DFT results

Q: What does PBE+D3(BJ) give for ReSe4W in P-6m2, no. 187?
A: The electronic DOS in a window of about ±0.2 eV centered on the Fermi energy is 0.546 states/eV per atom, the spin polarization ratio near the Fermi energy is 11.15 % and the maximum atom-resolved spin moment is 0.334 μ_B.

Task: estimate the DFT (LDA) result for MoReTe4 in P-6m2, no. 187.
Answer: electronic DOS in a window of about ±0.2 eV centered on the Fermi energy 0.619 states/eV per atom and maximum atom-resolved spin moment 0.000 μ_B

Q: What does DFT-PBEsol give for BrPSbTl in R3m, no. 160 (biaxial ε_∥ = +0.8%, (0001) plane)?
A: The electronic DOS in a window of about ±0.2 eV centered on the Fermi energy is 0.123 states/eV per atom, the strain energy is 0.467 meV atom⁻¹ and the ⟨σ_∥⟩ (tension positive) is 0.363 GPa.

Task: estimate the DFT-PBE result for Ag3In3SnSb in Pm (-2.4% biaxial strain in the (010) plane).
Answer: electronic DOS in a window of about ±0.2 eV centered on the Fermi energy 0.382 states/eV per atom, strain energy 1.994 meV atom⁻¹ and ⟨σ_∥⟩ (tension positive) -0.685 GPa

Q: What does DFT-PBE give for hcp Al in P63/mmc (-2.4% biaxial strain in the (0001) plane, other dimensions held)?
A: The electronic DOS in a window of about ±0.2 eV centered on the Fermi energy is 0.411 states/eV per atom and the ⟨σ_∥⟩ (tension positive) is -5.186 GPa.

Task: estimate the DFT (LDA) result for VS2 in P63mc.
Answer: electronic DOS in a window of about ±0.2 eV centered on the Fermi energy 0.726 states/eV per atom

Q: What does DFT-PBEsol give for Fe2O6SrZr in Imm2, no. 44 (biaxial ε_∥ = -0.5%, (001) plane)?
A: The electronic DOS in a window of about ±0.2 eV centered on the Fermi energy is 0.528 states/eV per atom, the spin polarization ratio near the Fermi energy is -76.42 %, the maximum atom-resolved spin moment is 2.595 μ_B, the strain energy is 0.515 meV atom⁻¹ and the ⟨σ_∥⟩ (tension positive) is -1.254 GPa.

Task: estimate the DFT-PBE result for Re2TaTi in Pmmm, no. 47 (+2% equibiaxial strain in (010), other strain components zero).
Answer: electronic DOS in a window of about ±0.2 eV centered on the Fermi energy 0.518 states/eV per atom

Q: What does DFT-PBE give for MoN2W in P3m1, no. 156 (+3% equibiaxial strain in (10-10), other strain components zero) (remark: doubtful: the average over energy may be far from the value at the Fermi level itself, and can even change the other way)?
A: The electronic DOS in a window of about ±0.2 eV centered on the Fermi energy is 0.754 states/eV per atom.

Q: What does DFT (r2SCAN) give for Ag (silver) in R-3m, no. 166?
A: The electronic DOS in a window of about ±0.2 eV centered on the Fermi energy is 0.269 states/eV per atom and the mean Fermi velocity ⟨v_F⟩ is 13.78 10⁵ m/s.

Q: What does WC give for CrSi4W in Cmmm, no. 65?
A: The electronic DOS in a window of about ±0.2 eV centered on the Fermi energy is 0.108 states/eV per atom.

Q: What does AM05 give for CdH4Pb in P4/mmm, no. 123?
A: The electronic DOS in a window of about ±0.2 eV centered on the Fermi energy is 0.126 states/eV per atom.